Computed values

- O8 Pt3 Sn1 in P2/m, monoclinic: DFT (r2SCAN) bulk modulus 126 GPa
- AgAl3Sb2Te2 in P-4m2: r²SCAN+rVV10 bulk modulus 53 GPa
- MoP2S2 in P3m1: rev-vdW-DF2 volume 19.1 Å³/atom
- LiMgAlF6 in P-31c, temperature: 300: Boltzmann equation in PET-MAD, on a structure that the potential relaxed and DFT didn't mean lattice thermal conductivity at 300 K by the Boltzmann equation in a learned potential 7.77 W/(m K), lattice thermal conductivity in its best direction at 300 K by the Boltzmann equation in a learned potential 7.99 W/(m K), lattice thermal conductivity in its worst direction at 300 K by the Boltzmann equation in a learned potential 7.67 W/(m K), ratio of the best direction's lattice thermal conductivity to the worst's at 300 K by the Boltzmann equation in a learned potential 1.04, mean lattice thermal conductivity with one isotope of each element at 300 K by the Boltzmann equation in a learned potential 7.81 W/(m K), mean width of the phonons, as a share of their frequency, at 300 K by the Boltzmann equation in a learned potential 1.80 %
- Be1 S3 Si1 in C222<sub>1</sub>, orthorhombic, temperature: 300: DFT (r2SCAN) lattice thermal conductivity in its best direction at 300 K by the Boltzmann equation in r2SCAN 27.30 W/(m K), mean lattice thermal conductivity with one isotope of each element at 300 K by the Boltzmann equation in r2SCAN 24.00 W/(m K), share of the heat-carrying phonons' scattering that is by four-phonon collisions at 300 K by the Boltzmann equation in r2SCAN 4.7 %, free path beyond which half of the heat is carried at 300 K by the Boltzmann equation in r2SCAN 99.8 nm, lattice thermal conductivity along a at 300 K by the Boltzmann equation in r2SCAN 16.39 W/(m K), lattice thermal conductivity along b at 300 K by the Boltzmann equation in r2SCAN 26.58 W/(m K)
- zinc-blende cadmium(II) selenide in F-43m, cubic, temperature: 300, grain: 50: DFT (r2SCAN) lattice thermal conductivity in its best direction at 300 K by the Boltzmann equation in r2SCAN 8.18 W/(m K), mean lattice thermal conductivity with one isotope of each element at 300 K by the Boltzmann equation in r2SCAN 8.44 W/(m K), share of the heat-carrying phonons' scattering that is by four-phonon collisions at 300 K by the Boltzmann equation in r2SCAN 37.3 %, free path beyond which half of the heat is carried at 300 K by the Boltzmann equation in r2SCAN 180.6 nm, lattice thermal conductivity along a at 300 K by the Boltzmann equation in r2SCAN 8.18 W/(m K), lattice thermal conductivity along b at 300 K by the Boltzmann equation in r2SCAN 8.18 W/(m K); vs measured: CdSe (hexagonal, point group 6mm, P63mc): thermal conductivity 6.2 W/(m K) (single crystal, in the basal plane, 293 K)
- InGa18AlN20 in Pmm2, temperature: 300, bands: hse06, carriers: holes, doping: 19: strained cells' levels (r²SCAN, without spin-orbit coupling) holes' deformation potential 2.8 eV
- cadmium tetraiodomercurate(II) in P-1, triclinic: DFT (r2SCAN) density 5.66 g/cm³, energy above competing phases 21 meV/atom, cohesive energy 1.62 eV/atom
- Ga2 O8 Pd5 in P2/m, monoclinic: a learned potential, on a structure that the potential relaxed and DFT didn't volume by a learned potential, on a structure that it relaxed and DFT didn't 12.03 Å³ per atom, formation energy by a learned potential, on a structure that it relaxed and DFT didn't -1.089 eV per atom, energy above rivals by a learned potential, on a structure that it relaxed and DFT didn't 63 meV per atom
- Cl8 Ge5 Te6 in P-3, trigonal: r²SCAN+rVV10, for the best-conducting or the mean polarisation energy of the lowest plasmon for the best-conducting or the mean polarisation 1.25 eV
- La1 Na1 P4 Pb1 S12 Sn1 in P1, triclinic: DFT (r2SCAN) shear modulus 15 GPa, Young's modulus 38 GPa
- CaIn4Pb5 in P4/mmm, (115) surface: DFT (r2SCAN) work function 3.80 eV